DFT results

HfZrFe$_4$ in F$\bar{4}$3m, No. 216
functional: r2SCAN, quasi-harmonic to first order
r²SCAN orientation-averaged coefficient of linear thermal expansion at room temperature: 7.9 10⁻⁶/K
mean linear CTE (300–1000 K, r2SCAN): 8.4 10⁻⁶/K
thermodynamic Gruneisen parameter γ$_{th}$ at room temperature from the r2SCAN meta-GGA: 1.29
r2SCAN thermal pressure coefficient at room temperature: 3.40 MPa/K

Li$_4$Nd$_3$Ge$_4$ in Immm, No. 71
functional: r2SCAN, quasi-harmonic to first order
r²SCAN orientation-averaged coefficient of linear thermal expansion at room temperature: 14.5 10⁻⁶/K
mean linear CTE (300–1000 K, r2SCAN): 15.5 10⁻⁶/K
thermodynamic Gruneisen parameter γ$_{th}$ at room temperature from the r2SCAN meta-GGA: 1.39
r2SCAN thermal pressure coefficient at room temperature: 2.56 MPa/K

Li$_2$C$_2$ in Immm, No. 71
functional: r2SCAN+rVV10, quasi-harmonic to first order
r²SCAN orientation-averaged coefficient of linear thermal expansion at room temperature: 27.3 10⁻⁶/K
thermodynamic Gruneisen parameter γ$_{th}$ at room temperature from the r2SCAN meta-GGA: 1.24
r2SCAN thermal pressure coefficient at room temperature: 3.27 MPa/K

BeB2O4 in P-1
functional: r2SCAN, quasi-harmonic to first order
r²SCAN orientation-averaged coefficient of linear thermal expansion at room temperature: 3.0 10⁻⁶/K
mean linear CTE (300–1000 K, r2SCAN): 5.7 10⁻⁶/K
thermodynamic Gruneisen parameter γ$_{th}$ at room temperature from the r2SCAN meta-GGA: 0.85
r2SCAN thermal pressure coefficient at room temperature: 2.25 MPa/K

B2 DyMg
functional: r2SCAN, quasi-harmonic to first order
r²SCAN orientation-averaged coefficient of linear thermal expansion at room temperature: 12.6 10⁻⁶/K
mean linear CTE (300–1000 K, r2SCAN): 13.2 10⁻⁶/K
thermodynamic Gruneisen parameter γ$_{th}$ at room temperature from the r2SCAN meta-GGA: 1.08
r2SCAN thermal pressure coefficient at room temperature: 1.62 MPa/K

CaPt$_3$O$_6$ in Immm, No. 71
functional: r2SCAN, quasi-harmonic to first order
r²SCAN orientation-averaged coefficient of linear thermal expansion at room temperature: 6.6 10⁻⁶/K
mean linear CTE (300–1000 K, r2SCAN): 8.1 10⁻⁶/K
thermodynamic Gruneisen parameter γ$_{th}$ at room temperature from the r2SCAN meta-GGA: 1.34
r2SCAN thermal pressure coefficient at room temperature: 3.63 MPa/K

tetragonal CoTaO₄ in #113
functional: r2SCAN, quasi-harmonic to first order
r²SCAN orientation-averaged coefficient of linear thermal expansion at room temperature: 4.1 10⁻⁶/K
mean linear CTE (300–1000 K, r2SCAN): 5.6 10⁻⁶/K
thermodynamic Gruneisen parameter γ$_{th}$ at room temperature from the r2SCAN meta-GGA: 1.04
r2SCAN thermal pressure coefficient at room temperature: 3.00 MPa/K

TbNbO$_4$ in C2/c, No. 15
functional: r2SCAN, quasi-harmonic to first order
r²SCAN orientation-averaged coefficient of linear thermal expansion at room temperature: 10.0 10⁻⁶/K
thermodynamic Gruneisen parameter γ$_{th}$ at room temperature from the r2SCAN meta-GGA: 1.69
r2SCAN thermal pressure coefficient at room temperature: 4.29 MPa/K
α$_a$ (300 K, r2SCAN): 18.7 10⁻⁶/K
r2SCAN b-axis CTE at room temperature: 11.6 10⁻⁶/K
thermal expansion coefficient along the c axis at room temperature calculated with r2SCAN: -3.9 10⁻⁶/K

calcite-type AlBO$_3$
functional: r2SCAN, quasi-harmonic to first order
r²SCAN orientation-averaged coefficient of linear thermal expansion at room temperature: 5.3 10⁻⁶/K
mean linear CTE (300–1000 K, r2SCAN): 7.2 10⁻⁶/K
thermodynamic Gruneisen parameter γ$_{th}$ at room temperature from the r2SCAN meta-GGA: 1.17
r2SCAN thermal pressure coefficient at room temperature: 3.39 MPa/K

Be$_2$SiO$_4$ in Pmn2$_1$, No. 31
functional: r2SCAN, quasi-harmonic to first order
r²SCAN orientation-averaged coefficient of linear thermal expansion at room temperature: 4.9 10⁻⁶/K
mean linear CTE (300–1000 K, r2SCAN): 7.5 10⁻⁶/K
thermodynamic Gruneisen parameter γ$_{th}$ at room temperature from the r2SCAN meta-GGA: 0.75
r2SCAN thermal pressure coefficient at room temperature: 1.94 MPa/K
expt.: Be2SiO4 (phenacite, R-3): linear thermal expansion coefficient 6.36 10⁻⁶/K (298 to 1273 K), Grüneisen parameter 1.02 (high-temperature limit, thermal expansion)

MgZrO3 in R3c
functional: r2SCAN, quasi-harmonic to first order
r²SCAN orientation-averaged coefficient of linear thermal expansion at room temperature: 7.9 10⁻⁶/K
mean linear CTE (300–1000 K, r2SCAN): 9.5 10⁻⁶/K
thermodynamic Gruneisen parameter γ$_{th}$ at room temperature from the r2SCAN meta-GGA: 1.36
r2SCAN thermal pressure coefficient at room temperature: 3.71 MPa/K

GaAsO$_4$ in P2$_1$/c, No. 14
functional: r2SCAN, quasi-harmonic to first order
r²SCAN orientation-averaged coefficient of linear thermal expansion at room temperature: 6.8 10⁻⁶/K
mean linear CTE (300–1000 K, r2SCAN): 8.6 10⁻⁶/K
thermodynamic Gruneisen parameter γ$_{th}$ at room temperature from the r2SCAN meta-GGA: 1.38
r2SCAN thermal pressure coefficient at room temperature: 4.18 MPa/K

YAsO$_4$ in P2$_1$/c, No. 14
functional: r2SCAN, quasi-harmonic to first order
r²SCAN orientation-averaged coefficient of linear thermal expansion at room temperature: 6.8 10⁻⁶/K
mean linear CTE (300–1000 K, r2SCAN): 8.0 10⁻⁶/K
thermodynamic Gruneisen parameter γ$_{th}$ at room temperature from the r2SCAN meta-GGA: 0.98
r2SCAN thermal pressure coefficient at room temperature: 2.40 MPa/K

MgSc$_2$O$_4$ in Fd$\bar{3}$m, No. 227
functional: r2SCAN, quasi-harmonic to first order
r²SCAN orientation-averaged coefficient of linear thermal expansion at room temperature: 6.8 10⁻⁶/K
mean linear CTE (300–1000 K, r2SCAN): 8.4 10⁻⁶/K
thermodynamic Gruneisen parameter γ$_{th}$ at room temperature from the r2SCAN meta-GGA: 1.18
r2SCAN thermal pressure coefficient at room temperature: 3.08 MPa/K

ZrW$_2$N$_4$ in Pbcn, No. 60
functional: r2SCAN, quasi-harmonic to first order
r²SCAN orientation-averaged coefficient of linear thermal expansion at room temperature: 3.9 10⁻⁶/K
mean linear CTE (300–1000 K, r2SCAN): 5.0 10⁻⁶/K
thermodynamic Gruneisen parameter γ$_{th}$ at room temperature from the r2SCAN meta-GGA: 1.26
r2SCAN thermal pressure coefficient at room temperature: 3.17 MPa/K

ScAlTeO6 in P312
functional: r2SCAN, quasi-harmonic to first order
r²SCAN orientation-averaged coefficient of linear thermal expansion at room temperature: 5.6 10⁻⁶/K
mean linear CTE (300–1000 K, r2SCAN): 7.2 10⁻⁶/K
thermodynamic Gruneisen parameter γ$_{th}$ at room temperature from the r2SCAN meta-GGA: 1.09
r2SCAN thermal pressure coefficient at room temperature: 2.90 MPa/K

LuScO$_3$ in R$\bar{3}$, No. 148
functional: r2SCAN, quasi-harmonic to first order
r²SCAN orientation-averaged coefficient of linear thermal expansion at room temperature: 6.4 10⁻⁶/K
mean linear CTE (300–1000 K, r2SCAN): 7.7 10⁻⁶/K
thermodynamic Gruneisen parameter γ$_{th}$ at room temperature from the r2SCAN meta-GGA: 1.26
r2SCAN thermal pressure coefficient at room temperature: 3.28 MPa/K

AlNbO$_3$ in C2/m, No. 12
functional: r2SCAN, quasi-harmonic to first order
r²SCAN orientation-averaged coefficient of linear thermal expansion at room temperature: 3.5 10⁻⁶/K
mean linear CTE (300–1000 K, r2SCAN): 4.9 10⁻⁶/K
thermodynamic Gruneisen parameter γ$_{th}$ at room temperature from the r2SCAN meta-GGA: 0.81
r2SCAN thermal pressure coefficient at room temperature: 2.08 MPa/K

LaPd3Se4 in Pm-3n
functional: r2SCAN, quasi-harmonic to first order
r²SCAN orientation-averaged coefficient of linear thermal expansion at room temperature: 8.4 10⁻⁶/K
mean linear CTE (300–1000 K, r2SCAN): 8.8 10⁻⁶/K
thermodynamic Gruneisen parameter γ$_{th}$ at room temperature from the r2SCAN meta-GGA: 1.26
r2SCAN thermal pressure coefficient at room temperature: 2.28 MPa/K

scheelite HfGeO$_4$
functional: r2SCAN, quasi-harmonic to first order
r²SCAN orientation-averaged coefficient of linear thermal expansion at room temperature: 4.7 10⁻⁶/K
mean linear CTE (300–1000 K, r2SCAN): 6.0 10⁻⁶/K
thermodynamic Gruneisen parameter γ$_{th}$ at room temperature from the r2SCAN meta-GGA: 1.13
r2SCAN thermal pressure coefficient at room temperature: 3.24 MPa/K

ZnCo$_2$O$_4$ in R3m, No. 160
functional: r2SCAN, quasi-harmonic to first order
r²SCAN orientation-averaged coefficient of linear thermal expansion at room temperature: 5.9 10⁻⁶/K
mean linear CTE (300–1000 K, r2SCAN): 7.7 10⁻⁶/K
thermodynamic Gruneisen parameter γ$_{th}$ at room temperature from the r2SCAN meta-GGA: 1.14
r2SCAN thermal pressure coefficient at room temperature: 3.65 MPa/K

spinel MgRh$_2$O$_4$
functional: r2SCAN, quasi-harmonic to first order
r²SCAN orientation-averaged coefficient of linear thermal expansion at room temperature: 4.5 10⁻⁶/K
mean linear CTE (300–1000 K, r2SCAN): 6.1 10⁻⁶/K
thermodynamic Gruneisen parameter γ$_{th}$ at room temperature from the r2SCAN meta-GGA: 0.92
r2SCAN thermal pressure coefficient at room temperature: 2.50 MPa/K

La$_4$Ti$_3$O$_{12}$ in R$\bar{3}$, No. 148
functional: r2SCAN, quasi-harmonic to first order
r²SCAN orientation-averaged coefficient of linear thermal expansion at room temperature: 10.5 10⁻⁶/K
mean linear CTE (300–1000 K, r2SCAN): 11.6 10⁻⁶/K
thermodynamic Gruneisen parameter γ$_{th}$ at room temperature from the r2SCAN meta-GGA: 1.86
r2SCAN thermal pressure coefficient at room temperature: 4.98 MPa/K

2H-CuAlO$_2$
functional: r2SCAN, quasi-harmonic to first order
r²SCAN orientation-averaged coefficient of linear thermal expansion at room temperature: 6.5 10⁻⁶/K
mean linear CTE (300–1000 K, r2SCAN): 8.4 10⁻⁶/K
thermodynamic Gruneisen parameter γ$_{th}$ at room temperature from the r2SCAN meta-GGA: 1.16
r2SCAN thermal pressure coefficient at room temperature: 3.41 MPa/K
expt.: CuAlO2 (delafossite, R-3m): linear thermal expansion coefficient 4.1 10⁻⁶/K (along c)